{"compound": "rock-salt SnSb", "system": "In on the Sb site, 1 in 16", "method": "revPBE", "remark": "doubtful: it includes the strain energy of another functional's geometry", "energy of substitution [eV]": 0.22}
{"compound": "B3C6PN2", "space_group": "P1", "system": "O on the N site (site 2 of 2), 1 in 8", "method": "SevenNet-l3i5 (machine-learned potential)", "energy of substitution [eV]": -0.75}